SrTlO6I (P312), -1% uniaxial strain along [1-100] by DFT-HSE06 → unit cell dimension a 5.473 angstrom, lattice constant c 5.251 angstrom, mass density 6.230 g/cm^3, mean nearest-neighbour distance 1.988 angstrom, shortest I–X distance (X in the first shell) 1.871 angstrom, distance from I to its farthest first-shell neighbor 1.877 angstrom
LaFeCN (P4/nmm), at 5 GPa by OFR2 → D(E) averaged from about 0.2 eV below to about 0.2 eV above EF 0.384 states/eV per atom
TiAu6Al6 (Immm) by PET-OMat-S (machine-learned potential) → ΔHf -0.2 eV/atom
B2Se3 (P3121) by DFT-r2SCAN → mh* (harmonic average over directions) 2.002 m_e